DFT results

According to DFT-PBEsol, C5HfTa4 (R-3m) (+1% biaxial strain in the (0001) plane) has an out-of-plane strain normal to (0001) of -0.699 %. At the DFT-PBE level, MgSc2C2 (P-6m2) (+1% biaxial strain in the (0001) plane) shows an out-of-plane strain normal to (0001) of -0.239 %. At the PBE+D3(BJ) level, alpha-HgS (-2% biaxial strain in the (0001) plane) shows an out-of-plane strain normal to (0001) of 1.383 %. According to PBE+D3(BJ), Se (P3121) (-2.4% biaxial strain in the (0001) plane) has an out-of-plane strain normal to (0001) of 1.382 %. At the DFT-r2SCAN level, ordered TiTa0.5Nb0.5N2 (R3m) (+1.6% biaxial strain in the (0001) plane) shows an out-of-plane strain normal to (0001) of -1.566 %. At the DFT-PBEsol level, D019 GaTi3 (-1.5% biaxial strain in the (0001) plane) shows an out-of-plane strain normal to (0001) of 0.851 %. At the DFT-PBEsol level, ClLi4P (R-3m) (+1% biaxial strain in the (0001) plane) shows an out-of-plane strain normal to (0001) of -0.453 %. According to DFT-PBE, CrMoC2 (R-3m) (-1% biaxial strain in the (0001) plane) has an out-of-plane strain normal to (0001) of 1.013 %.